{"formula": "MgIr4Ga3", "sg": "R-3m", "xc": "DFT (r2SCAN)", "number of electrons in occupied 5d states per Ir atom": 8.2, "occupied Ir 5d band center relative to the Fermi level [eV]": -3.16, "number of electrons in occupied 4s states per Ga atom": 1.1, "occupied Ga 4s band center relative to the Fermi level [eV]": -8.28, "number of electrons in occupied 4p states per Ga atom": 2.3, "occupied Ga 4p band center relative to the Fermi level [eV]": -4.91}
{"formula": "Na2Co(PO4)F", "sg": "Pbcn", "xc": "r²SCAN+U", "number of electrons in occupied 3d states per Co atom": 7.2, "VBM-referenced center of mass of the occupied Co 3d partial DOS [eV]": -2.25, "number of electrons in occupied 3p states per P atom": 1.1, "VBM-referenced center of mass of the occupied P 3p partial DOS [eV]": -5.31, "number of electrons in occupied 2p states per O atom": 5.1, "VBM-referenced center of mass of the occupied O 2p partial DOS [eV]": -3.11}
{"formula": "C22H28CoN2O10", "sg": "P-1", "xc": "r²SCAN+rVV10", "number of electrons in occupied 2p states per N atom": 3.4, "VBM-referenced center of mass of the occupied N 2p partial DOS [eV]": -5.20, "number of electrons in occupied 1s states per H atom": 0.5, "VBM-referenced center of mass of the occupied H 1s partial DOS [eV]": -6.81, "number of electrons in occupied 3d states per Co atom": 7.2, "VBM-referenced center of mass of the occupied Co 3d partial DOS [eV]": -1.82}
{"formula": "TaGaAl2", "sg": "I4/mmm", "xc": "DFT (r2SCAN)", "number of electrons in occupied 5d states per Ta atom": 4.5, "occupied Ta 5d band center relative to the Fermi level [eV]": -2.57, "number of electrons in occupied 4s states per Ga atom": 1.1, "occupied Ga 4s band center relative to the Fermi level [eV]": -7.05, "number of electrons in occupied 4p states per Ga atom": 2.1, "occupied Ga 4p band center relative to the Fermi level [eV]": -4.57}